Simulation summary

## Si DB backed by three C atoms near the interface of SiO₂ with the polar faces of 4H-SiC, interface model 3, 0.6 Å into the 4H-SiC from interface 1, the Si face, (0001), of 4H-SiC against SiO2, total charge +1, reaction: Si-H → bare Si + H in a nearby bond
HISS results
remark: one path at one site in one model; the bonds that change differ from those named; the same calculation in HSE06 missed its lab check
E_a,rev: 1.01 eV

## Si(111), with one OH on each top Si atom, etch step (*Si)3Si(OH) + HCl(g) → (*Si)3SiCl + H2O(g) (HCl replacing OH), 1.15 nm² cell
HSE06-D3(BJ)//r2SCAN+rVV10 with a ωB97M-V cluster correction results
remark: r2SCAN+rVV10 missed its lab check on barriers; a higher saddle may lie on the way; a lower path may exist; the saddle covers only a later part of the step; the saddle covers only part of the step
E_a,rev (from adsorbed products): 0.52 eV

## Ge DB with Ge_2O backbonding near the Al₂O₃/Ge(001) interface, 0.3 Å into the Ge from interface 2, the lower (001) face of Ge against Al2O3, total charge 0, reaction: Ge• + H2 → Ge-H + H
r2SCAN+rVV10 results
remark: one path at one site in one model; the released atom ends up bonded, not free; an end point may not be fully relaxed; more than one step, with one saddle converged; not checked against measurements
E_a,rev: 0.62 eV

## N-Al2Ga dangling bond near the polar Al₀.₂₅Ga₀.₇₅N/Si₃N₄ interfaces, 0.8 Å into the Al0.25Ga0.75N from interface 2, the N face, (000-1), of Al0.25Ga0.75N against Si3N4, total charge 0, reaction: N-H + H′2 → N-H′ + HH′
HSE06 hybrid DFT results
remark: one path at one site in one model; an end point may not be fully relaxed; more than one step, with one saddle converged; the path dips below its end; not checked against measurements
E_a,rev: 0.93 eV

## hydroxylated (101) surface of α-cristobalite SiO₂, 4.9 OH nm⁻², all single silanols, reaction O-Hf(NEtMe)3* + N2H4 → O-Hf(NEtMe)2(NHNH2)* + HNEtMe (co-reactant's ligand exchange; following O-H* + Hf(NEtMe)4 → O-Hf(NEtMe)3* + HNEtMe; the grafted Hf is bonded to one O and one OH of the surface), 1.63 nm² surface cell
r2SCAN+rVV10 results
remark: this method missed its lab check on barriers; a barrierless path may exist; a higher saddle may lie on the way; a lower path may exist; other bonds change too
E_a,rev (from adsorbed products): 1.35 eV

## near-interface oxygen vacancy in a-HfO₂/a-In₂O₃, 6.5 Å into the amorphous In2O3 from interface 1, total charge 0, reaction: the O vacancy + H2 → 2 H on its cations
HISS results
remark: one path at one site in one model; an end point may not be fully relaxed; more than one step, with one saddle converged; the path dips below its end; not checked against measurements
E_a,rev: 0.95 eV

## an O vacancy near the interface of amorphous HfO2 on amorphous In3GaZn2O8, 0.5 Å into the amorphous In3GaZn2O8 from interface 2, total charge 0, reaction: the O vacancy + H2 → 2 H on its cations
r2SCAN meta-GGA results
remark: one path at one site in one model; may include a change elsewhere in the stack; a lower spin state wasn't relaxed; not checked against measurements
E_a,rev: 1.08 eV

## near-interface N dangling bond back-bonded to two Si for Si₃N₄ on Si(001), 4.3 Å into the amorphous Si3N4 from interface 2, total charge 0, reaction: N• + H2 → N-H + H
r2SCAN meta-GGA results
remark: one path at one site in one model; not checked against measurements
E_a,rev: 0.51 eV